Calculated properties

r2SCAN meta-GGA run on ruthenium at the Σ17 (530)[001] symmetric tilt boundary of bcc Mo, replacing the most tightly squeezed molybdenum atom, one solute atom for every 0.87 nm² (remark: this method missed its lab check) finished: solute segregation energy, referenced to a substitutional site in bulk Mo (negative values favour segregation) = -0.77 eV